Simulation summary

crystal & space group & system & theory & remark & result \\
\hline
AlW$_4$Nb$_5$ (1 0 1) surface & P4/mmm, no. 123 & 12.7 Å slab & BEEF-vdW & - & DOS within ~0.2 eV of E$_F$ 0.868 states/eV per atom \\
Sc3Mn2PdGe3 & Amm2 & - & HSE03 & not the ground state & DOS within ~0.2 eV of E$_F$ 0.296 states/eV per atom; spin polarization ratio near the Fermi energy 12.36 %; maximum site-projected spin moment 3.866 Bohr magnetons \\